Simulation summary

WC run on GaSc2YO (P4/mmm, no. 123) finished: average DOS within approximately ±0.2 eV of the Fermi level = 0.679 states/eV per atom
DFT-PBEsol run on Li3Au (Fm-3m) finished: average DOS within approximately ±0.2 eV of the Fermi level = 0.330 states/eV per atom, average band velocity magnitude at E_F = 7.260 10⁵ m/s, Drude plasma energy ħω_p averaged over directions = 5.917 eV, (ρλ)_avg over directions = 12.39 10⁻¹⁶ Ω m²
DFT-PBEsol run on Al5Mo3 (Cmmm, no. 65), on the lattice of Ta3Al5 finished: average DOS within approximately ±0.2 eV of the Fermi level = 0.786 states/eV per atom
hybrid DFT (HSE06) run on CaLi2InS4 (I-42m) finished: average DOS within approximately ±0.2 eV of the Fermi level = 0.628 states/eV per atom
mBEEF run on Ni2KSe2 (I4/mmm, no. 139) finished: average DOS within approximately ±0.2 eV of the Fermi level = 1.138 states/eV per atom
PBEsol+SOC run on L12 FeNi3, -2% uniaxial strain along [110] finished: average DOS within approximately ±0.2 eV of the Fermi level = 0.788 states/eV per atom, maximum local spin moment = 2.843 μB, magnitude of the largest atomic orbital magnetic moment = 0.056 μB [experiment: unstrained FeNi3 (Cu3Au type, Pm-3m): ordered moment = 2.97 μB (for Fe, ordered, neutron diffraction)]
DFT-PBEsol run on Hf4N (Cmmm, no. 65) finished: average DOS within approximately ±0.2 eV of the Fermi level = 0.496 states/eV per atom, Drude plasma energy ħω_p averaged over directions = 2.746 eV, (ρλ)_avg over directions = 22.45 10⁻¹⁶ Ω m²
DFT-PBEsol run on TiW2C2 (Immm) finished: average DOS within approximately ±0.2 eV of the Fermi level = 0.412 states/eV per atom
BEEF-vdW run on NbSn2S3Se3 (P3m1, no. 156), at 2 GPa finished: average DOS within approximately ±0.2 eV of the Fermi level = 0.318 states/eV per atom
rev-vdW-DF2 run on PdAuCa2 (P4/mmm, no. 123) finished: average DOS within approximately ±0.2 eV of the Fermi level = 0.445 states/eV per atom, average band velocity magnitude at E_F = 6.720 10⁵ m/s
revTPSS run on MoZrN (P4/nmm, no. 129), at 4 GPa finished: average DOS within approximately ±0.2 eV of the Fermi level = 0.417 states/eV per atom
HSE06+D3(BJ) run on Pt2TiS2Se4 (P3m1, no. 156), -1.5% biaxial strain in the (0001) plane finished: average DOS within approximately ±0.2 eV of the Fermi level = 0.135 states/eV per atom, total energy per atom referenced to zero strain = 5.302 meV per atom, average in-plane stress (tensile positive) = -2.972 GPa
PBEsol+SOC run on BiNd2O2 (I4/mmm, no. 139) finished: average DOS within approximately ±0.2 eV of the Fermi level = 2.085 states/eV per atom, maximum local spin moment = 2.860 μB, magnitude of the largest atomic orbital magnetic moment = 2.158 μB
WC run on PtAgIrNb (Pmmm, no. 47) finished: average DOS within approximately ±0.2 eV of the Fermi level = 1.050 states/eV per atom, average band velocity magnitude at E_F = 2.930 10⁵ m/s
BLYP run on AlV2 (Cmcm, no. 63), at 9 GPa finished: average DOS within approximately ±0.2 eV of the Fermi level = 0.903 states/eV per atom
AM05 run on Mo4HfTa (P-3m1, no. 164) finished: average DOS within approximately ±0.2 eV of the Fermi level = 0.709 states/eV per atom